- gas-phase formation of WH3Cl2 and SiH3Cl from WH2Cl3 and SiH4 via ligand exchange: PBE0-D3(BJ)//ωB97X-D3(BJ) (remark: not checked against measurements; a structure keeps a stray imaginary mode; strong spin-orbit coupling is left out) enthalpy of the doublet transition state relative to the separated reactants at 298 K 45.0 kJ mol⁻¹
- amorphous InGaZnO_x (In/Ga/Zn molar ratio 1/3/6), Zn atom (neighbours O at 1.90, 1.92, 2.00 and 2.13 Å; nearest metal Zn at 2.78 Å; 2.34 Å from the defect) at an O vacancy (charge +2; the missing O was bonded to 1 Ga and 2 Zn; nearest metals Zn at 2.3 Å, Zn at 2.4 Å, Ga at 2.5 Å, Zn at 2.9 Å and Ga at 3.0 Å): r2SCAN ΔSCF (remark: not checked against measurements; a learned potential made the glass; without the cell's charged background, about 0.2 eV higher per unit of positive charge) Zn 2p binding energy relative to the average for zinc in the defect-free film 0.72 eV